We ran r2SCAN on an O atom (bonded to 3 In and 1 Ga; 3.17 Å from the defect) at an O vacancy (charge 0; the missing O was bonded to 2 In and 1 Ga; nearest metals Ga at 1.6 Å, In at 1.8 Å, In at 2.5 Å, In at 3.3 Å and In at 3.5 Å) in amorphous indium gallium zinc oxide with an atomic ratio of In:Ga:Zn = 4:1:1 (remark: such values missed their lab check; a learned potential made the glass; the sign means little, as η is near 1) and found that its ¹⁷O NMR quadrupolar coupling parameter C_Q is 2.09 MHz and its EFG asymmetry parameter η is 0.93.

When the reaction TiCpCl3* → TiCpCl2* + Cl* on Al-terminated γ-TiAl(110) precovered with 3.7 CH3CH(CH2)CH3 per nm² (supercell area of 1.37 nm²) is calculated with RPBE//rev-vdW-DF2 (remark: the barrier may be too high, as the path starts above the reactants' lowest state; the surface itself rearranges; the layer rearranges into a higher form than its reference, and a lower one may exist; may include a further rebuilding of the surface), the saddle-point energy with respect to the gaseous reactant is 2.32 eV.

When polar orthorhombic (Pca21) HfO2 with Sc on 6.25% of the cation sites and compensating vacancies on 1.56% of the O sites ((001) film at +1% biaxial strain, one quasi-random Hf30Sc2O63 cell, uniform polarization reversal with oxygen crossing the cation planes, through Pbcm) is calculated with HSE06 on r2SCAN+rVV10 geometries (remark: not checked against measurements), the ferroelectric switching energy barrier is 198.2 meV per formula unit.

When a Pb-on-Al substitution in sapphire (Al2O3) (net magnetization 0 μB (q = +1), 1 μB (q = 0)) is calculated with r2SCAN (remark: such values missed their lab check), the Franck–Condon relaxation energy in charge state +1 after a vertical transition from charge state 0 is 1.36 eV, the S (q = +1, from the q = 0 geometry) is 33, the 1D effective phonon energy ħΩ, charge +1, +1/0 CCD is 33 meV, the Franck–Condon relaxation energy in charge state 0 after a vertical transition from charge state +1 is 1.50 eV, the S (q = 0, from the q = +1 geometry) is 37 and the 1D effective phonon energy ħΩ, charge 0, +1/0 CCD is 33 meV.

When Al(CH3)2Cl* → Al(CH3)2* + Cl* on Al/Sc-terminated Al3Sc(111) with 3.0 (Cp) per nm² already adsorbed (supercell area of 2.03 nm²) is calculated with rev-vdW-DF2 (remark: this method missed its lab check on clean surfaces' barriers; the surface itself rearranges; the saddle has no imaginary mode on a rigid slab; may include a further rebuilding of the surface), the barrier height from the adsorbed reactant to the transition state is 0.33 eV.

We ran HSE06 on a H–C defect pair (H_i–C_O) in β-Ga2O3 (space group No. 12) (O site surrounded by 3 Ga atoms averaging 1.91 Å away, m_tot(q = +1) = 0 μB, m_tot(q = 0) = 1 μB, q = +1 not in its ground-state configuration) (remark: a lower electronic state was found; one charge is never the lowest (negative U); one vibration describes it poorly; from an extrapolated curve; such values missed their lab check) and found that its S (q = 0, from the q = +1 geometry) is 57.

We ran transition-state theory on RPBE with r2SCAN+rVV10's prefactor on one adsorbed zinc atom at a step with a triangular microfacet (B type) on the (111) surface of aluminum (remark: the same calculation in r2SCAN+rVV10 missed its lab check on barriers; only a scale, as the barrier is under 3 kT) and found that its intralayer hop rate per path on the terrace, 25 °C is 1.1e+11 s⁻¹, its intralayer hop rate per path on the terrace, 100 °C is 1.9e+11 s⁻¹, its intralayer hop rate per path on the terrace, 250 °C is 3.7e+11 s⁻¹ and its intralayer hop rate per path on the terrace, 400 °C is 5.3e+11 s⁻¹.

When the first saddle point for oxidation of the Ge-Si bond of GeH(OH)2-SiH3, a cluster model of SiGe, by the ClO⁻ anion in water (3 further explicit waters, etchant at 1 mol/L, multistep oxidation; at this point: Si-O forms) is calculated with ωB97M-V/SMD//B3LYP-D4, the WBI(Ge–Si_leaving) is 0.90, the q_IAO(central Ge) is 0.98 e and the charge of the departing Si atom in the intrinsic atomic orbital basis is 0.45 e.

When the reaction Al* + 3 F* + 3 H(Me2amd)(g) → Al vacancy + Al(Me2amd)3(g) + 3 HF(g) (Me2amd = N,N'-dimethylacetamidinate) at a top Al atom (originally bonded to 6 F) on alpha-AlF3 (01-12), 6-fold coordinated site (1.92 nm² supercell) is calculated with r2SCAN+rVV10 (remark: this method missed its lab check on which materials etch), the net reaction energy per atom removed is 6.70 eV.

We ran HISS on V_N + O near the Si2N2O/Si(001) interface (at a depth of 0.2 Å in the Si from interface 1) (remark: one site in one model; the defect moves or rebonds away from this site; not checked against measurements) and found that its dissociation energy for release of a free O atom, defect charge q = +1 in both initial and final states is 8.01 eV, its binding energy referenced to a single O atom in vacuum (p-type limit with EF at the Si VBM, positive for exothermic binding) is 8.01 eV and its binding energy relative to an isolated O atom with the Fermi level at Si midgap (positive = bound) is 8.01 eV.

When SF6 on the (101) surface of α-cristobalite SiO2 carrying 4.9 F atoms per nm² (undissociated, 0.61 molecules/nm²) is calculated with rev-vdW-DF2//r2SCAN+rVV10 (remark: not checked against measurements), the adsorption energy (negative if bound) is -0.19 eV.

We ran CCSD(T)//ωB97X-D3(BJ) on the gas-phase dissociative ionization e⁻ + Y(NMe2)2(OH) → Y(NMe2)(OH) + NMe2⁺ (rearranged) + 2 e⁻ (remark: not checked against measurements) and found that its minimum energy thermochemically required for the reaction at 0 K is 9.30 eV.

When W(NtBu)2(NMe2)2 adsorbed on Si(100)-(2×1), with one NH2 and one H on each dimer, and every NH2 on the same side of the row (undissociated, 0.42 molecules/nm²) is calculated with ωB97M-V//r2SCAN+rVV10 (remark: not checked against measurements), the adsorption energy (negative if bound) is -0.89 eV.

When the 2HF-mediated cleavage of the Si–O bond in the SiO_xN_y cluster Si(NH2)(OH)2–OSiH3 in aqueous solution (associative reaction path, 1 M etchant as a preformed complex, 3 added explicit waters) is calculated with LC-ωPBE-D3(BJ)/SMD//B3LYP-D4 (remark: this method missed its lab check; the change with temperature is unreliable; probably overstates the barrier, as another protonated group would leave first), the log10 of the per-bond transition state theory rate in s⁻¹ at 80 °C with 1 M preformed etchant complex is 6.6.

When an O atom (of a hydroxyl; neighbours Zn at 2.10 Å (which has 4 O), In at 2.17 Å (5 O), In at 2.65 Å (6 O); H at 0.974 Å; 0.97 Å from the defect) at interstitial H (charge +1; as a hydroxyl; nearest metals Ga at 2.4 Å, Zn at 2.5 Å, In at 2.6 Å, In at 3.1 Å and Zn at 3.1 Å) in a-InGaZnO4 (cooling rate 3 K/ps) (convolved with a 1 eV broadening function, energies calibrated on the observed peak of ZnO) is calculated with r2SCAN with half a core hole (remark: not checked against measurements; a learned potential made the glass), the X-ray absorption cross-section σ at O K-edge peak 1 of 3 is 1.05 Mb, the cross section at the 2nd of 3 maxima in the O K-edge NEXAFS is 1.26 Mb and the O K-edge absorption cross section at the 3rd of 3 peaks is 0.50 Mb.

When an O atom (neighbours Zn at 1.97 Å (which has 4 O), Ga at 2.02 Å (5 O), Zn at 2.10 Å (5 O), In at 2.16 Å (6 O)) in amorphous indium gallium zinc oxide with an atomic ratio of In:Ga:Zn = 1:3:6 (non-defective cell, melt-quench realization 5) is calculated with r2SCAN ΔSCF (remark: not checked against measurements; a learned potential made the glass), the O 1s core-level binding energy shift relative to the O average in the defect-free film is -0.48 eV.